Computed values

When Ga5Sb2AsSe3 (Pmm2) is calculated with LDA (remark: doubtful: it includes the strain energy of another functional's geometry), the ΔH_mix relative to Ga5As3Se3 (Pmm2) and Ga5Sb3Se3 (Pmm2) is 10.20 meV per atom.